DFT results

crystal  case  method  remark  electric quadrupole coupling constant C_Q of the O-17 nucleus [MHz]  asymmetry η<sub>Q</sub> of the quadrupole coupling tensor
a-InGaZnO<sub>4</sub>  O atom (bonded to 1 In, 1 Ga and 2 Zn; 2.91 Å from the defect) at an O vacancy holding one H (charge -1; as H on metal; the missing O was bonded to 1 In and 3 Zn; nearest metals In at 1.4 Å, Zn at 2.2 Å, Zn at 2.4 Å, Zn at 3.0 Å and In at 3.2 Å)  r2SCAN meta-GGA  such values missed their lab check; a learned potential made the glass; metals trap two of the electrons, and in HSE06 such forms are almost never as stable as charge +1; includes a lasting rearrangement of the glass  3.16  0.80